Task: estimate the DFT-HSE06 result for LiMgAlF6 (P321, trigonal).
Answer: calculated least direct gap 10.38 eV

Task: estimate the DFT-r2SCAN result for K6LaSb3 (C2/m).
Answer: calculated least direct gap 1.29 eV

In experiments on BaTa2O6 (hexagonal, P6/mmm), the density is 7.65 g/cm³ (experimental density). In experiments on BaTa2O6 (tetragonal, P4/mbm), the band gap is 3.8 eV.
Q: What does PBE0 give for barium metatantalate (P-31m, trigonal)?
A: The calculated least direct gap is 6.90 eV and the density is 7.01 g/cm³.

Q: What does DFT-HSE06 give for Rb2Na3IO6 (C2/m)?
A: The calculated least direct gap is 4.21 eV.